First-principles data

An O atom (bonded to C and Si; one of 3 alike) of intact adsorbed Si(OEt)4 on bare Ge(100), with buckled dimers (p(2×2)) (coverage 0.78 per nm²) was studied in r2SCAN ΔSCF on r2SCAN+rVV10 geometries (remark: its lab check passed, but had no case like this), where its core-level O 1s binding energy (from the vacuum level of the adsorbate-free surface, calibrated to one measured line) equals 537.64 eV.
Within r2SCAN+rVV10, the removal of one surface atom as SiF4(g) on pristine (2×2) adatom–rest-atom Si(111) slab after HF adsorption at 7.8 per nm² (1.53 nm² surface cell) (remark: not checked against measurements; a rebuilt layer, which a real surface needn't reach; an upper bound) is found to have a removal energy (at the easiest site found, with any ligands taken from the surface) of 1.12 eV.
A Mg dopant on a Ga site adjacent to a Be dopant on a Ga site in wurtzite GaN (P63mc) (charge -1, spin 1/2, about C1 symmetry, nucleus: N with 1 Be at 1.83 Å and 3 Ga at 1.94 to 1.96 Å, 2.79 Å from the atom with the most spin) was studied in PBEsol on HSE06 geometries, where its isotropic ¹⁴N hyperfine coupling a equals 10.1 MHz, its axial ¹⁴N hyperfine coupling b (A∥ = a + 2b) equals 5.44 MHz and its net spin on the atom (in its Voronoi cell) equals 0.109 electrons.
the reaction of Si(OCH3)4 with CH3CH2OH to form Si(OCH2CH3)(OCH3)3 and CH3OH in the gas phase was studied in transition-state theory with Eckart tunneling on PW6B95-D3(BJ)//ωB97X-D3(BJ) (remark: the same calculation in ωB97M-V missed its lab check on rates), where its log10 of the rate constant in cm³ molecule⁻¹ s⁻¹ (100 °C, high-pressure limit) equals -27.8, its log10 of the rate constant in cm³ molecule⁻¹ s⁻¹ (200 °C, high-pressure limit) equals -25.2, its log10 of the rate constant in cm³ molecule⁻¹ s⁻¹ (300 °C, high-pressure limit) equals -23.5 and its log10 of the rate constant in cm³ molecule⁻¹ s⁻¹ (400 °C, high-pressure limit) equals -22.2.
the reaction NH* → H* + N* on Al/Co-terminated CoAl(110) precovered with 14.3 Al per nm² (surface cell area 0.91 nm²) was studied in optB88-vdW//rev-vdW-DF2 (remark: not checked against measurements; the surface itself rearranges), where its reaction energy (each species adsorbed separately) equals -0.20 eV.
Within TASK, substitutional In on an Hf site near the amorphous HfO2/amorphous InGaZnO4 interface (z = 5.7 Å into a-HfO2 (z = 0 at interface 1), bonding neighbors: 7 O) (remark: one site in one model; a metastable level in HSE06; involves a charge at which the stack's own anions bond to each other; not converged with the cell's size; the same calculation in HSE06 missed its lab check) is found to have a transition level above valence band of amorphous InGaZnO4 (+1/0) of 1.12 eV.
Within rev-vdW-DF2, an ordered monolayer of the phosphonic acid C8H19O3P (R-PO(OH)2 → RPO3H* + ½ H2, R = octyl) on theta-TaN(0001) terminated by Ta (3.36 molecules per square nanometre, with 1 in the computational cell) (remark: not checked against measurements) is found to have a work function of the uncoated surface of 5.30 eV.
An In atom (neighbours O at 2.05, 2.13 and 2.16 Å; nearest metal Zn at 3.02 Å; 2.11 Å from the defect) with the most spin in its sphere at an O vacancy (charge +1; the missing O was bonded to 2 In and 1 Zn; nearest metals In at 2.1 Å, Zn at 2.4 Å, Zn at 2.8 Å, Zn at 3.7 Å and Ga at 4.0 Å) in low-density a-InGaZnO4 (ρ = 4.75 g/cm³) was studied in DFT-r2SCAN (remark: a learned potential made the glass; this form is never the stable one in HSE06), where its net s spin on the atom (in its PAW sphere) equals 0.219 electrons, its net p spin on the atom (in its PAW sphere) equals 0.099 electrons and its net d spin on the atom (in its PAW sphere) equals -0.006 electrons.